Crystal & Symmetry & System & Functional & Surface energy per unit area [J/m2] \\
\hline
LaTi$_3$TaN$_5$ & Pmmn & (001) surface plane & PBEsol & 1.09 \\